Simulation summary

* fluorite calcium fluoride, fluorine–fluorine defect pair (Fᵢ–Fᵢ): PBE0 binding energy Eb (positive means attraction) for Fᵢ[0] + Fᵢ[0] -> (Fᵢ-Fᵢ)[0] 0.14 eV, binding energy Eb (positive means attraction) for Fᵢ[-] + Fᵢ[0] -> (Fᵢ-Fᵢ)[-] 0.11 eV, binding energy Eb (positive means attraction) for Fᵢ[-] + Fᵢ[-] -> (Fᵢ-Fᵢ)[2-] -0.21 eV
* molybdenum diselenide (MoSe₂) (P6̄m2): r2SCAN+rVV10 energy cost of exfoliation per unit area (ΔE_exf) 14.4 meV/Å², E_exfoliation 45 meV per atom, interlayer binding energy for an energetically more favourable stacking 22.7 meV/Å², ionisation energy I of the free-standing layer 5.58 eV, electron affinity of an isolated layer 4.01 eV
* Ti₃SbS₈ (R3̄m): r2SCAN+rVV10 formation enthalpy -1.2 eV/atom
* yttrium sulfide (Y₂S₃) (Pnma), lithium interstitial defect (Liᵢ), in the growth environment that most promotes this defect: r2SCAN with HSE06 band edges formation energy at the VBM for charge state +1 -1.26 eV, formation energy at the VBM for charge state 0 0.17 eV